{"formula": "BrCe3S8Si2", "sg": "C2/c", "xc": "DFT-r2SCAN", "magnetization [T]": 0.035}
{"formula": "F6MgMn", "sg": "R-3", "xc": "r2SCAN+U", "magnetization [T]": 0.37}
{"formula": "MnO4V2", "sg": "I41/a", "xc": "r2SCAN+U", "magnetization [T]": 0.15, "observed": "MnO4V2 (spinel, Fd-3m): saturation moment per atom 0.3 μB"}
{"formula": "Co2Ir2Rh", "sg": "P-3m1", "xc": "DFT-r2SCAN", "magnetization [T]": 0.71, "DOS spin polarization at E_F [%]": 1}
{"formula": "Ba2Se", "sg": "P-3m1", "xc": "r2SCAN+rVV10", "magnetization [T]": 0.008, "DOS spin polarization at E_F [%]": 28}
{"formula": "GaScTi", "sg": "P4/nmm", "xc": "DFT-r2SCAN", "magnetization [T]": 0.17, "DOS spin polarization at E_F [%]": 0.0}
{"formula": "C12H12Cl2CuN2O10", "sg": "P-1", "xc": "r2SCAN+rVV10", "magnetization [T]": 0.030}
{"formula": "Na3MnF7", "sg": "Cm", "xc": "r2SCAN+U", "magnetization [T]": 0.25}
{"formula": "F11Np2U", "sg": "Ibam", "xc": "r2SCAN+U", "magnetization [T]": 0.42, "DOS spin polarization at E_F [%]": 100}
{"formula": "Cl8Ga2Mn", "sg": "Pc", "xc": "r2SCAN+U+rVV10", "magnetization [T]": 0.21}
{"formula": "Ca2Ga4NiPd3", "sg": "P-4m2", "xc": "DFT-r2SCAN", "magnetization [T]": 0.014, "DOS spin polarization at E_F [%]": 1}
{"formula": "CoTi5", "sg": "P63/mmc", "xc": "DFT-r2SCAN", "magnetization [T]": 0.013, "DOS spin polarization at E_F [%]": 0.0}
{"formula": "MnNiSnTe3", "sg": "Cmcm", "xc": "r2SCAN+rVV10", "magnetization [T]": 0.30, "DOS spin polarization at E_F [%]": 35}
{"formula": "CsAgMoCl6", "sg": "P312", "xc": "r2SCAN+U+rVV10", "magnetization [T]": 0.079}
{"formula": "Co3Ga5Y2", "sg": "Ibam", "xc": "DFT-r2SCAN", "magnetization [T]": 0.056, "DOS spin polarization at E_F [%]": -3}
{"formula": "Mn3Na4S8Ta", "sg": "R-3m", "xc": "DFT-r2SCAN", "magnetization [T]": 0.18, "DOS spin polarization at E_F [%]": 37}
{"formula": "La7S", "sg": "Cmcm", "xc": "DFT-r2SCAN", "magnetization [T]": 0.004, "DOS spin polarization at E_F [%]": 3}
{"formula": "RaS3V", "sg": "Cmc21", "xc": "DFT-r2SCAN", "magnetization [T]": 0.096}
{"formula": "Ce2K3O6Sr", "sg": "C2/m", "xc": "r2SCAN+U", "magnetization [T]": 0.055, "DOS spin polarization at E_F [%]": 100}
{"formula": "LiUTiSe4", "sg": "Imma", "xc": "DFT-r2SCAN", "magnetization [T]": 0.20, "DOS spin polarization at E_F [%]": 100}
{"formula": "BHf2Ni2Rh4", "sg": "I4/mmm", "xc": "DFT-r2SCAN", "magnetization [T]": 0.044, "DOS spin polarization at E_F [%]": -63}
{"formula": "Ge2V", "sg": "P6222", "xc": "DFT-r2SCAN", "magnetization [T]": 0.11, "DOS spin polarization at E_F [%]": 34}
{"formula": "(NH4)2NaVF6", "sg": "C2/m", "xc": "r2SCAN+U", "magnetization [T]": 0.16}
{"formula": "Al5CoCr", "sg": "P4/mmm", "xc": "DFT-r2SCAN", "magnetization [T]": 0.38, "DOS spin polarization at E_F [%]": 2}